Task: estimate the ωB97M-V/SMD//B3LYP-D4 result for neutral aqueous hydrolysis of Si(GeH₃)₂(OH)–GeH₃ (a cluster mimicking SiGe) at the Si–Ge bond (pure water, 3 explicit water molecules added, via the associative pathway) (remark: this method missed its lab check; a lower path may exist; ωB97M-V's barriers for Ge and SiGe are far above those from measured etch rates).
Answer: gas-phase electronic contribution to ΔG‡ at 25 °C 74.9 kJ mol⁻¹, continuum solvation component of the Gibbs free energy barrier at 25 °C -22.8 kJ mol⁻¹, zero-point energy contribution to the Gibbs free energy of activation at 25 °C -4.7 kJ mol⁻¹, ΔH_therm contribution to ΔG‡(25 °C) -1.5 kJ mol⁻¹ and entropic contribution (−TΔS‡) to the Gibbs free energy of activation at 25 °C 48.2 kJ mol⁻¹